Q: What does LAK on r2SCAN geometries give for an O atom (bonded to 3 In and 1 Ga at 1.85 to 2.34 Å) in a-In–Ga–Zn–O with cation ratio In:Ga:Zn = 4:1:1 (non-defective cell, melt-quench realization 1) (remark: such values missed their lab check; a learned potential made the glass)?
A: The ¹⁷O quadrupolar coupling constant C_Q is -2.40 MHz.

Task: estimate the RPBE//rev-vdW-DF2 result for an adlayer of N(CH3)2 on Si-terminated HfSi(210) (axes b < c < a) (1.07 nm² cell) (remark: not checked against measurements).
Answer: adlayer energy of formation normalized per adsorbate, 0.9 adsorbates per nm², reference gases CH₄, NH₃ and H₂ 1.94 eV, adlayer energy of formation normalized per adsorbate, 1.9 adsorbates per nm², reference gases CH₄, NH₃ and H₂ 1.95 eV, adlayer energy of formation normalized per adsorbate, 2.8 adsorbates per nm², reference gases CH₄, NH₃ and H₂ 2.01 eV, adlayer energy of formation normalized per adsorbate, 3.7 adsorbates per nm², reference gases CH₄, NH₃ and H₂ 2.04 eV, adlayer energy of formation normalized per adsorbate, 4.7 adsorbates per nm², reference gases CH₄, NH₃ and H₂ 2.35 eV and adlayer energy of formation normalized per adsorbate, 5.6 adsorbates per nm², reference gases CH₄, NH₃ and H₂ 2.84 eV

Task: estimate the optB88-vdW//rev-vdW-DF2 result for SiF₃I(ads) → SiF₂I(ads) + F(ads) on Si-terminated RhSi(011) (MnP type, axes b < a < c) (remark: not checked against measurements).
Answer: reaction energy with each species adsorbed separately -1.25 eV

Task: estimate the collision-limit rate theory on PBE0-D3(BJ)//ωB97X-D3(BJ) result for the gas-phase reaction Hf(N(CH3)2)4 + SiH(NH2)3 → HfH(N(CH3)2)3 + Si(NH2)3(N(CH3)2) (second reactant: a molecular model of a hydride on nitride; surface modeled: silicon nitride) (remark: not checked against measurements; no saddle was found, and the real rate may be far lower).
Answer: base-10 logarithm of an upper limit to the limiting high-pressure rate constant k∞ in cm³ molecule⁻¹ s⁻¹ at 100 °C -13.9, base-10 logarithm of an upper limit to the limiting high-pressure rate constant k∞ in cm³ molecule⁻¹ s⁻¹ at 200 °C -13.0, base-10 logarithm of an upper limit to the limiting high-pressure rate constant k∞ in cm³ molecule⁻¹ s⁻¹ at 300 °C -12.4 and base-10 logarithm of an upper limit to the limiting high-pressure rate constant k∞ in cm³ molecule⁻¹ s⁻¹ at 400 °C -12.0